r2SCAN+rVV10 predicts that Zn2SiTe4 (space group I-42m) has a magnetic moment of 0.00 μ_B/atom.
r2SCAN meta-GGA gives NdOH (space group P21/m) (remark: 4f moments left out) a magnetic moment of 0.00 μ_B/atom.
DFT (PBE) predicts that B2 CsBr has a magnetic moment of 0.00 μ_B/atom.
DFT (PBE) gives YIr2BeB (space group Fdd2) a magnetic moment of 0.00 μ_B/atom.
r2SCAN meta-GGA gives CsMn3CuAs3 (space group Pmm2) (remark: the magnetic order is undecided) a magnetic moment of 0.51 μ_B/atom.
DFT (PBE) predicts that V3B4C (space group R-3m) has a magnetic moment of 0.00 μ_B/atom.
r2SCAN+rVV10 gives RuCl2F2 (space group Cmmm) a magnetic moment of 0.00 μ_B/atom.
r2SCAN meta-GGA gives SrBe3O4 (space group P-62c) a magnetic moment of 0.00 μ_B/atom.
DFT (PBE) gives CsLiZnCl4 (space group I-4) a magnetic moment of 0.00 μ_B/atom.
r2SCAN+rVV10 gives Na2ZnIn2S5 (space group P-1) a magnetic moment of 0.00 μ_B/atom.
r2SCAN meta-GGA predicts that NaBa2VO5 (space group I4cm) has a magnetic moment of 0.00 μ_B/atom.
r2SCAN+U predicts that Ba12Cr10O25(BO3)2 (space group R3) (remark: the magnetic order is undecided) has a magnetic moment of 0.00 μ_B/atom.